| crystal | case | functional | remark | relative energy with respect to the wurtzite phase [meV per formula unit] |
|---|---|---|---|---|
| B3-type AlN with cation-site occupancies of 8.33% Be and 8.33% Ti | zero pressure, one Al40Be4Ti4N48 SQS | r²SCAN | not checked against measurements | 35.2 |